Calculations on a short-circuited Ru(0001)/wurtzite Al₀.₆₇Sc₀.₃₃N(0001)/Ru(0001) capacitor (8 cation planes thick, ordered alloy with zigzag chains of the rarer cation, hcp Ru strained to fit the film, abrupt single-domain model, with 2/3 N added for each outermost cation at its top interface) with LDA on r2SCAN+rVV10 geometries (remark: not checked against measurements) yield a difference between the polarities in the two interfaces' mean electron barrier (polarized up minus down) of -0.21 eV and an energy difference between the polarities (polarized up minus down) of -1.90 J/m².
With LDA on r2SCAN+rVV10 geometries, we obtain for a shorted capacitor of wurtzite Al0.67Sc0.33N (0001) between Mo(110) electrodes (8 cation planes thick, ordered alloy with zigzag chains of the rarer cation, bcc Mo strained to fit the film, single domain, with 1/3 F added for each outermost cation at its top interface) (remark: not checked against measurements; an interface reacted) a difference between the polarities in the two interfaces' mean electron barrier (polarized up minus down) of -0.05 eV and an energy difference between the polarities (polarized up minus down) of -0.05 J/m².
Calculations on a shorted FeCAP made of (001)-oriented Pca21 Hf₀.₅Zr₀.₅O₂ and (111)-oriented, titanium-terminated TiN electrodes (8 cation planes thick, ordered alloy, rock-salt TiN strained to fit the film, abrupt single-domain model, polarization counted from cubic fluorite, with 1/2 O added for each outermost cation at its top interface) with PBEsol on r2SCAN+rVV10 geometries (remark: not checked against measurements; electrons in the film probably pin an interface's barrier) yield a difference between the polarities in the two interfaces' mean electron barrier (polarized up minus down) of 0.08 eV.
With r2SCAN+rVV10, we obtain for a shorted FeCAP made of (001)-oriented Pca21 Hf₀.₅Zr₀.₅O₂ and W(110) electrodes (8 cation planes thick, ordered alloy, bcc W strained to fit the film, abrupt single-domain model, polarization counted from cubic fluorite, with 1/2 F added for each outermost cation at its top interface) (remark: not checked against measurements) a difference between the polarities in the two interfaces' mean electron barrier (polarized up minus down) of 0.18 eV.
Calculations on a shorted FeCAP made of (001)-oriented Pca21 HfO₂ and Mo(110) electrodes (8 cation planes thick, bcc Mo strained to fit the film, abrupt single-domain model, polarization counted from cubic fluorite, with 1 O added for each outermost cation at its top interface) with RPBE on r2SCAN+rVV10 geometries (remark: not checked against measurements) yield a difference between the polarities in the two interfaces' mean electron barrier (polarized up minus down) of -0.40 eV.
With RPBE on r2SCAN+rVV10 geometries, we obtain for a wurtzite Al₀.₆₇Sc₀.₃₃N(0001) film sandwiched between Ti-terminated TiN(111) electrodes under short-circuit conditions (8 cation planes thick, ordered alloy with zigzag chains of the rarer cation, rock-salt TiN strained to fit the film, abrupt single-domain model, with Ru in place of the metal of the electrode's first plane at its top interface) (remark: not checked against measurements; the electrode is strained by up to 5.6%; an electrode reconstructed) a difference between the polarities in the two interfaces' mean electron barrier (polarized up minus down) of -0.42 eV and an energy difference between the polarities (polarized up minus down) of -1.58 J/m².
With TASK on r2SCAN+rVV10 geometries, we obtain for a shorted FeCAP made of (001)-oriented Pca21 ZrO₂ and W(110) electrodes (8 cation planes thick, bcc W strained to fit the film, abrupt single-domain model, polarization counted from cubic fluorite, with 1 O removed for each outermost cation at its top interface) (remark: not checked against measurements) a difference between the polarities in the two interfaces' mean electron barrier (polarized up minus down) of -0.79 eV.
With RPBE on r2SCAN+rVV10 geometries, we obtain for a shorted FeCAP made of (001)-oriented Pca21 ZrO₂ and Mo(110) electrodes (8 cation planes thick, bcc Mo strained to fit the film, abrupt single-domain model, polarization counted from cubic fluorite, with 1/2 O removed and 1/2 F added for each outermost cation at its top interface) (remark: not checked against measurements) a difference between the polarities in the two interfaces' mean electron barrier (polarized up minus down) of 0.12 eV and an energy difference between the polarities (polarized up minus down) of -0.13 J/m².
With TASK on r2SCAN+rVV10 geometries, we obtain for a shorted FeCAP made of (001)-oriented Pca21 HfO₂ and W(110) electrodes (8 cation planes thick, bcc W strained to fit the film, abrupt single-domain model, polarization counted from cubic fluorite, with 1/2 N added for each outermost cation at its top interface) (remark: not checked against measurements) a difference between the polarities in the two interfaces' mean electron barrier (polarized up minus down) of -0.32 eV.